DFT results

r²SCAN predicts that AgBa2GaO4 (P4/mmm) has a mass density of 6.52 g/cm³, an energy above the convex hull of competing phases of 69 meV per atom and a cohesive energy Ec of 4.79 eV atom⁻¹.
r²SCAN predicts that CsKSrWO5 (P4/nmm) has a mass density of 5.52 g/cm³, an energy above the convex hull of competing phases of 56 meV per atom and a cohesive energy Ec of 5.29 eV atom⁻¹.
r²SCAN gives SrIrZn4 (Cmcm) (without spin polarization) a mass density of 8.00 g/cm³, a cohesive energy Ec of 2.74 eV atom⁻¹ and a density of states at the Fermi level of 0.469 per eV per atom.
r²SCAN gives KZrTiF7 (Cmcm) a mass density of 3.53 g/cm³, an energy above the convex hull of competing phases of 28 meV per atom and a cohesive energy Ec of 5.38 eV atom⁻¹.
PBE gives full-Heusler Rh2NiSn a mass density of 10.71 g/cm³, an energy above the convex hull of competing phases of 24 meV per atom, a cohesive energy Ec of 5.08 eV atom⁻¹ and a density of states at the Fermi level of 1.43 per eV per atom.
r²SCAN predicts that CsCrI3 (cesium chromium triiodide) (C2/c) has a mass density of 4.57 g/cm³ and a cohesive energy Ec of 2.69 eV atom⁻¹.
r²SCAN gives Nb2In15S3 (P-6m2) a mass density of 6.87 g/cm³, a cohesive energy Ec of 3.21 eV atom⁻¹ and a density of states at the Fermi level of 0.36 per eV per atom.
r²SCAN predicts that K3Fe2S4 (P2_1/m) has a mass density of 2.58 g/cm³, an energy above the convex hull of competing phases of 53 meV per atom and a cohesive energy Ec of 3.71 eV atom⁻¹.
r²SCAN gives FeCoIrAl (F-43m) a mass density of 10.93 g/cm³, an energy above the convex hull of competing phases of 71 meV per atom, a cohesive energy Ec of 5.58 eV atom⁻¹ and a density of states at the Fermi level of 0.15 per eV per atom.
PBE predicts that LiBe2H5 (P2_1) has a mass density of 0.75 g/cm³ and a cohesive energy Ec of 2.68 eV atom⁻¹.
r2SCAN+U gives BaMgCo4O7 (Imm2) a mass density of 5.19 g/cm³ and an energy above the convex hull of competing phases of 62 meV per atom.
PBE predicts that CrIrO4 (P-421m) has a mass density of 8.30 g/cm³, an energy above the convex hull of competing phases of -4 meV per atom, a cohesive energy Ec of 5.34 eV atom⁻¹ and a density of states at the Fermi level of 0.27 per eV per atom.
r2SCAN+U predicts that Ba4FeO5 (Cmcm) has a mass density of 5.77 g/cm³ and an energy above the convex hull of competing phases of 46 meV per atom.
PBE predicts that perovskite-type TmRh3B has a mass density of 11.14 g/cm³, an energy above the convex hull of competing phases of -52 meV per atom and a density of states at the Fermi level of 0.77 per eV per atom.
r2SCAN+rVV10 gives Si2O3ClF (Pc) a mass density of 2.18 g/cm³, an energy above the convex hull of competing phases of 24 meV per atom and a cohesive energy Ec of 5.73 eV atom⁻¹.
r²SCAN predicts that MgCuAs (F-43m) has a mass density of 5.35 g/cm³, an energy above the convex hull of competing phases of 52 meV per atom, a cohesive energy Ec of 3.22 eV atom⁻¹ and a density of states at the Fermi level of 0.02 per eV per atom.